* trigonal Ta3Cr8In (space group P3m1): r²SCAN NN Cr–Cr separation 2.39 Å, dNN(Ta–Cr) 2.82 Å, dNN(Cr–In) 2.86 Å
* monoclinic PbPdBr6 (space group C2/c): r2SCAN+rVV10 barycentre of the filled part of the Br 4p band referenced to the valence band edge Ev -1.65 eV